crystal & space group & system & theory & remark & result \\
\hline
Hf$_3$PtSe$_8$ (hafnium platinum selenide) & #164 & - & DFT-r2SCAN & - & calculated VBM–CBM gap 0.5 eV \\
C4H8N10O8 & P-1 & -1.6% biaxial strain in the (010) plane & DFT (LDA) & doubtful & directional harmonic mean hole mass ⟨1/m$_h$*⟩⁻¹ 5.664 m0 \\